Calculated properties

* the reaction CO2* → CO* + O* on Ir(111) precovered with 3.9 CO per nm², 1.03 nm² cell: RPBE//rev-vdW-DF2 (remark: the reactant is unbound in this method, so this means little) activation energy from the adsorbed reactant 1.36 eV
* dissociation of adsorbed CH3OH into adsorbed CH3O and H on PF3-precovered Ru(0001) (2.9 PF3 per nm²), A = 1.02 nm²: optB88-vdW//rev-vdW-DF2 (remark: the same calculation in rev-vdW-DF2 missed its lab check on clean surfaces' barriers) activation energy from the adsorbed reactant 0.97 eV, reverse activation barrier from the separately adsorbed products 1.45 eV, change in transition-state energy from the clean surface, with both energies relative to the gas -0.02 eV
* the reaction BH2Cl* → BH2* + Cl* on Rh(100): r2SCAN+rVV10//rev-vdW-DF2 (remark: the same calculation in rev-vdW-DF2 missed its lab check) activation energy from the adsorbed reactant 0.01 eV, apparent activation energy relative to the gas-phase reactant -2.53 eV